DFT results

Q: What does r²SCAN ΔSCF give for a Zn atom (neighbours O at 1.94, 1.94 and 2.06 Å; H at 1.58 Å; nearest metal Zn at 2.87 Å; 1.58 Å from the defect) at interstitial H (charge -1; as H on metal; nearest metals Zn at 1.6 Å, In at 2.0 Å, Zn at 2.7 Å, Zn at 2.8 Å and Zn at 3.1 Å) in amorphous oxide with a metal composition of In:Ga:Zn = 4:2:3 (remark: not checked against measurements; a learned potential made the glass; usually not the lowest form at this charge; includes a lasting rearrangement of the glass; without the cell's charged background, about 0.2 eV higher per unit of positive charge)?
A: The E_B(Zn 2p) − ⟨E_B(Zn 2p, defect-free film)⟩ is 0.11 eV.

Task: estimate the ωB97X-D3(BJ) result for the reactant complex for gas-phase abstraction from Zn(C2H5)2 by NH2 to give Zn(CH3CH)(C2H5) and NH3 (2S+1 = 2).
Answer: C–H distance (bond broken in the reaction) 1.10 Å, MBO of the C–H bond that breaks in the reaction 0.96, N-H internuclear distance for the bond formed in going from reactants to products 3.09 Å and N-H Mayer bond order (bond formed by the reaction) 0.00